{"compound": "a 4-atom Ni cluster on bare AlN(10-10)", "system": "lowest flat-lying form", "method": "r²SCAN+rVV10", "remark": "the flat form isn't level", "d_min(Ni-Ni) in the cluster [Å]": 2.31, "shortest bond length to surface N [Å]": 1.90, "sum of the Bader charges of the cluster atoms [e]": -0.42, "Hirshfeld net spin population N↑ − N↓ of the cluster [Bohr magnetons]": 0.1, "adhesion energy of the cluster to the support, without cluster relaxation energy (positive = attractive) [eV]": 7.79}
{"compound": "β-Si3N4(0001) terminated with 6.0 NH2 and 6.0 NH groups per nm²", "system": "reaction N-SiH(NMe2)2* + H → N-SiH(NMe2)(NMeCH2)* + H2 (hydrogen abstraction by a radical; following N-H* + SiH(NMe2)3 → N-SiH(NMe2)2* + HNMe2; the grafted Si is bonded to one NH of the surface), cell cross-section 1.50 nm² parallel to the surface", "method": "ωB97M-V//r²SCAN+rVV10 with a CCSD(T) cluster correction", "remark": "not checked against measurements", "binding energy before reaction (negative if bound) [eV]": 0.16, "energy of the separated products relative to the separated reactants [eV]": -0.48, "energy of reaction from isolated reactants to adsorbed products, before any product desorbs [eV]": -0.51, "energy of desorption of the gaseous product [eV]": 0.03}
{"compound": "reaction Mo(CH3C(O)CC(CH3)O)(acac)2* → Mo(acac)2* + CH3C(O)CC(CH3)O* on Mo(110)", "system": "acac: acetylacetonate", "method": "optB88-vdW//rev-vdW-DF2", "remark": "this method puts whole depositions too far uphill", "reaction energy relative to isolated adsorbed species, without coadsorbate interactions [eV]": -1.18}
{"compound": "Ga dangling bond back-bonded to three N atoms near the interface of SiO2 on the polar faces of GaN", "system": "0.6 Å from the SiO2/Ga-face GaN(0001) interface (interface 1), on the GaN side", "method": "r²SCAN", "remark": "one site in one model; shallow levels aren't counted", "stable charge state at the VBM of GaN [e]": 1, "most stable defect charge when the Fermi energy is at the bottom of the GaN conduction band [e]": 0.00}
{"compound": "aqueous cleavage of the B-O bond of B(OH)2-OPO(OH)2 (a cluster model of borophosphosilicate glass) by HF2⁻", "system": "3 additional explicit water molecules, 1 M etchant, associative mechanism", "method": "ωB97M-V/C-PCM//B3LYP-D4", "remark": "this method missed its lab check", "ΔG‡ at 25 °C (maximum rise in G from the reactants or any prior minimum) [kJ mol⁻¹]": 35.7, "lg(k/s⁻¹) per bond from Eyring theory at 25 °C and c(etchant) = 1 mol/L": 6.5}
{"compound": "Hf-doped ZnO (P63mc, 2.78% of Zn sites substituted, 1.2×10²¹ cm⁻³)", "system": "periodic neutral impurities, r2SCAN lattice of the undoped host, spin-orbit coupling neglected", "method": "TASK on r²SCAN geometries", "remark": "the same calculation in HSE06 missed its lab check", "calculated bandgap shift upon doping, measured between the host-like band edges [eV]": -0.141}
{"compound": "bulk NiCl2", "space_group": "R-3m", "system": "etch reaction NiCl2(s) + 2 PF3(g) → NiCl2(PF3)2(g)", "method": "r²SCAN+rVV10", "net reaction energy per atom removed [eV]": 0.64}
{"compound": "two-atom system of uncharged Ar and Hg in free space", "system": "state: lowest found, energy reference: free atoms", "method": "scalar-relativistic Hartree-Fock", "remark": "not checked against measurements", "pair potential V(r) at r = 1.3 Å [eV]": 52.18, "pair potential V(r) at r = 1.4 Å [eV]": 36.48, "pair potential V(r) at r = 1.5 Å [eV]": 25.74, "pair potential V(r) at r = 1.6 Å [eV]": 18.34, "pair potential V(r) at r = 1.8 Å [eV]": 9.619, "pair potential V(r) at r = 2 Å [eV]": 5.263}
{"compound": "bare α-Al2O3(0001)", "system": "surface Al atom (bonded to 6 O; 1.3 Å below the surface's top heavy atom; one of 7 alike)", "method": "PBEsol ΔSCF on r²SCAN+rVV10 geometries", "ΔBE(Al 2p3/2) vs. the substrate peak [eV]": -0.02}
{"compound": "an isolated pair of neutral N and Ir atoms", "system": "lowest electronic state found, classical scattering by the repulsive part of the potential, by centre-of-mass energy", "method": "scalar-relativistic CCSD(T)", "remark": "not checked against measurements", "σm at 100 eV [Å²]": 2.61, "σm at 300 eV [Å²]": 1.67, "σm at 1000 eV [Å²]": 0.882, "σm at 3000 eV [Å²]": 0.422}
{"compound": "Si–H bond-breaking reaction of Si(OSiH3)3–H, a cluster model for native SiO_x on Si, with H2F3⁻(aq)", "system": "3 additional explicit water molecules, 1 M etchant, associative mechanism", "method": "PBE0-D3(BJ)/SMD//B3LYP-D4", "remark": "this method missed its lab check; the change with temperature is unreliable; B3LYP-D4 and ωB97M-V disagree, so the saddle may be misplaced", "lg(k/s⁻¹) per bond from Eyring theory at 80 °C and c(etchant) = 1 mol/L": -2.1}
{"compound": "gas-phase reaction Cu(acac)(C2H4) → Cu(acac) + C2H4", "system": "acac: acetylacetonato", "method": "ωB97M(2)//PBE0-D3(BJ)", "remark": "this method missed its lab check", "DH_298 (bond dissociation enthalpy) [kJ mol⁻¹]": 171.6}